Calculated properties

ferroelectric t-BaTiO₃(001) (P4mm) between (001)-oriented platinum plates with no voltage across them, TiO₂-terminated, 17 cation planes thick, fcc Pt electrodes lattice-matched to the film, sharp monodomain model, top interface's terminal cations fully replaced by Nb, P pointing up, toward the top interface; RPBE on r2SCAN+rVV10 geometries (remark: not checked against measurements; carriers spilled into the film in r2SCAN+rVV10, so barriers and fields reflect a pinned band edge, not the interface in the reference capacitor); change in electron barrier height at the top interface relative to the stoichiometric interface 0.84 eV
bare Al(111), band of the bend of CH bonded to two C (mixed with the bend of CH bonded to two C and Ru; bend of CH bonded to Al and two C; the 2nd highest in wavenumber of 6 such; one mode per cell) at the reacting site after the step RuCp2 → Ru(C5H5)* + C5H5*, 1.1 nm² cell; PBEsol (remark: not checked against measurements; the product may have lower forms); surface-normal component of the infrared intensity per cell 0.0 km/mol
hydroxylated α-Al2O3(0001), with 15.3 bridging OH per nm², band of the antisymmetric Al-C stretch of CH3 bonded to Al (the lower in wavenumber of 2 such; 2 modes per cell) at the reacting site after the step O-SiMe3* + Al2Me6 → O-Al2Me5* + SiMe4 (earlier: SiMe3(NMe2) binds at O-H and loses NMe2 as HNMe2), 1.4 nm² cell; PBEsol (remark: not checked against measurements; the product may have lower forms; less sure, as it couples to atoms that were held; rough, from few k-points); IIR per cell (in-plane, x + y) 310 km/mol
one Sc atom on a free-standing 1H-MoTe₂ sheet with an O impurity on one Te site of the upper surface; HSE06+rVV10 on r2SCAN+rVV10 geometries (remark: the same calculation in r2SCAN+rVV10 missed its lab check; at its deepest site the atom has taken the place of one Mo, which it pushed off); adsorption energy at the most stable site, relative to the isolated atom (positive = bound) 5.20 eV; most favorable site energy, adatom on the perfect sheet as reference -3.62 eV
beta-Ga₂O₃ (C2/m), Li–H complex (Li_Ga–Hᵢ), charge 0, spin 1/2, on the Ga site with 4 O at a mean 1.84 Å, about C1 symmetry, nucleus: O with 3 Ga at 1.85 to 2.00 Å, 2.5 Å from the atom with the most spin; HSE06; isotropic part of the ¹⁷O hyperfine tensor -33.8 MHz; ¹⁷O anisotropic hfi parameter (A∥ − a)/2 -23.7 MHz; nuclear quadrupole coupling constant of ¹⁷O 3.31 MHz; EFG asymmetry parameter η 0.09; site spin magnetisation (Voronoi-cell integration) 0.135 electrons; Ns↑ − Ns↓ in the atom's PAW sphere 0.005 electrons
molybdenum nitride MoN (Pnma), substitutional Cr impurity at the Mo site (Cr_Mo), chemical potentials bounded by the elemental phases or spontaneous vacancy formation, competing compounds not considered; PBEsol on r2SCAN geometries (remark: not checked against measurements; the perfect host can distort, which makes this less sure); dissolution energy of Cr from bulk Cr (Mo-rich) 0.15 eV; dissolution energy of Cr from bulk Cr (N-rich) -0.92 eV
densified a-SiO₂, reaction Si-O + HCl → Si-Cl + H-O of one molecule with one Si-O bond, one site chosen for a low-lying TS, d(Si–O) = 1.65 Å, ∠Si–O–Si = 116°, 4 O on the attacked Si, 2 Si on the leaving O; r2SCAN on r2SCAN+rVV10 geometries (remark: not checked against measurements; the glass is a bond-switching model); energy of the pre-reaction complex relative to the gas-phase molecule and the bare glass -0.13 eV
gaseous MgCp(iPr), name: (cyclopentadienyl)(isopropyl)magnesium; G0W0@ωB97X-D3(BJ)//ωB97X-D3(BJ); ionisation energy of occupied level 1, counted from the highest, degenerate levels grouped 8.2 eV
wurtzite AlN (P63mc), Zr on Al's site next to interstitial N, charge -1, spin 1/2, about C1 symmetry, nucleus: Al with 5 N at 1.89 to 1.97 Å, 1.89 Å from the atom with the most spin; r2SCAN on HSE06 geometries (remark: this charge is never the stable one; the isotropic part lacks core polarization); ²⁷Al isotropic hyperfine coupling constant -25.0 MHz; ²⁷Al anisotropic hyperfine constant b (A∥ = a + 2b) 2.16 MHz
unsupported 6-cation-layer ZrO₂ (100) slab cleaved from the centrosymmetric orthorhombic Pbcn phase, indexed in a 5.0 × 5.6 × 5.2 Å basis, double-sided replacement of oxygen with NH, 1 per side per 29 Å² cell; r2SCAN+rVV10 (remark: not checked against measurements); parent-crystal ΔE vs. bulk monoclinic (P21/c) 142.5 meV per cation
amorphous Ga-Zn oxide (Ga:Zn = 1:5), Zn atom (bonded to 4 O; 3.63 Å from the defect) at an O vacancy holding two H (charge 0; as two H on metals; the missing O was bonded to 1 Ga and 3 Zn; nearest metals Ga at 1.6 Å, Zn at 2.1 Å, Zn at 2.2 Å, Zn at 3.0 Å and Zn at 3.5 Å); LAK on r2SCAN geometries (remark: such values missed their lab check; a learned potential made the glass; includes a lasting rearrangement of the glass); ⁶⁷Zn C_Q 25.7 MHz
Ga dangling bond (backed by three N) with added SH near the interface of Al2O3 on Al0.25Ga0.75N(0001), Al₂O₃/Al₀.₂₅Ga₀.₇₅N interface 1, gallium-polar (0001) orientation of the Al₀.₂₅Ga₀.₇₅N, 0.8 Å into the Al₀.₂₅Ga₀.₇₅N; HISS (remark: one site in one model; the site was built around H, so may be tight; a lower structure may be missing; the passivant also bonds to other atoms; the passivant doesn't stay bonded at the defect; the defect moves or rebonds away from this site; a nearby site is lower; a lower state of another sort isn't counted; its depth differs with its charge; not checked against measurements); EB vs. free SH radical, positive if bound, constant charge +1 0.16 eV